* intermetallic W2Co3CuNi2 [C2, No. 5]: LAK (remark: doubtful: it includes the strain energy of another functional's geometry) energy of mixing from W2Co3Ni3 and W2Co3Cu3 in the R32 structure -9.718 meV/atom